Crystal & Space group & Method & Main component V$_{zz}$ of the EFG tensor at Au [×10²¹ V/m²] & Asymmetry parameter η of the Au EFG tensor \\
\hline
orthorhombic MnAuZn$_3$ & Cmcm & r2SCAN & 7.66 & 0.09 \\